Compound & Case & Method & Closest Ni···Ni contact within the cluster [Å] & Nearest-neighbor distance to a surface Se atom [Å] & net atomic charge summed over the cluster, Bader method [e] & ms of the cluster (Hirshfeld, net) [μB] & Binding energy of the cluster to the surface, relative to the free cluster in the same frozen geometry (positive if bound) [eV] \\
\hline
Ni_3 cluster supported on a MoSe2 monolayer & lowest-energy flat-lying configuration & r²SCAN+rVV10 & 3.22 & 2.19 & 0.67 & 0.0 & 6.57 \\